First-principles data

According to LAK on r²SCAN geometries, a Zn atom (neighbours O at 1.92, 2.00 and 2.08 Å; H at 1.67 Å; nearest metal Ga at 2.95 Å; 1.67 Å from the defect) at interstitial H (charge -1; as H on metal; nearest metals Zn at 1.7 Å, In at 2.1 Å, Zn at 2.9 Å, In at 2.9 Å and Ga at 3.3 Å) in a-InGaZnO<sub>4</sub> at a low density of 4.75 g/cm³ (remark: such values missed their lab check; a learned potential made the glass; usually not the lowest form at this charge) has a zinc-67 quadrupolar coupling C_Q of 13.1 MHz and a η<sub>Q</sub> of 0.79.

At the LAK on r²SCAN geometries level, a Zn atom (bonded to 4 O; 3.42 Å from the defect) at an O vacancy holding one H (charge +1; as H on metal; the missing O was bonded to 2 Ga and 2 Zn; nearest metals Ga at 1.9 Å, Zn at 2.1 Å, Zn at 2.5 Å, Ga at 3.0 Å and Zn at 3.1 Å) in amorphous In-Ga-Zn-O (In:Ga:Zn = 1:3:6) (remark: such values missed their lab check; a learned potential made the glass) shows a zinc-67 quadrupolar coupling C_Q of 21.7 MHz.

At the LAK on r²SCAN geometries level, a Zn atom (bonded to 4 O; 2.73 Å from the defect) at interstitial H (charge +1; as a hydroxyl; nearest metals Zn at 2.3 Å, Zn at 2.3 Å, Zn at 2.5 Å, Zn at 2.5 Å and In at 2.6 Å) in amorphous In-Zn-O with In:Zn = 1:3 (remark: such values missed their lab check; a learned potential made the glass; the sign means little, as η is near 1) shows a zinc-67 quadrupolar coupling C_Q of -11.2 MHz.